Computed values

crystal & symmetry & system & theory & workfunction [eV] \\
\hline
barium ruthenium germanide BaRuGe & P4/nmm & (001) surface & DFT-PBE & 2.0 \\
La-Mg-Ni-Au compound La3Mg3Ni2Au & Pnma & (011) surface, without spin polarization & DFT (r2SCAN) & 3.3 \\
TiFeOsSi & F-43m & (110) surface, no spin & DFT (r2SCAN) & 4.5 \\
barium silicide BaSi2 & Cmmm & (021) surface & DFT-PBE & 3.1 \\
γ-VH2 & Fm-3m & (111) surface & DFT-PBE & 4.5 \\
Ba-Ho-Ir compound BaHo3Ir3 & P4/nmm & (001) surface & DFT (r2SCAN) & 2.2 \\
WAlB & Cmcm & (170) surface & DFT (r2SCAN) & 4.4 \\
Ba2Pt2SiAs & P21 & (102) surface & DFT (r2SCAN) & 3.0 \\
Ba-Au compound BaAu & Pnma & (101) surface & DFT-PBE & 2.2 \\
CaLaSi2 & Pmmn & (001) surface, another cut & DFT (r2SCAN) & 2.3 \\
strontium palladium arsenide SrPd2As2 & I4/mmm & (116) surface & DFT (r2SCAN) & 3.6 \\
barium strontium silicide BaSrSi2 & Pmmn & (001) surface & DFT-PBE & 1.7 \\